| compound | symmetry | case | method | remark | surface energy [J/m²] |
|---|---|---|---|---|---|
| PtSn4 | Ccce | (110) surface, 11.2 Å film | PET-OMat-S (machine-learned potential) | - | 0.52 |
| chalcopyrite AgGaSe₂(110) | - | film thickness 8.6 Å | PW91 | doubtful: it includes the strain energy of another functional's geometry | 0.26 |